Calculated properties

## Ni₈AlSi₂ in R-3c
r²SCAN results
magnetic moment: 0.00 μB/atom

## Sc₆As₅Se in C2/m
r²SCAN results
magnetic moment: 0.00 μB/atom

## SrBiMnFeO₆ in R3
r2SCAN+U results
magnetic moment: 0.80 μB/atom

## Y₆C₃Te₂ in R-3m
r²SCAN results
remark: the magnetic order is undecided
magnetic moment: 0.03 μB/atom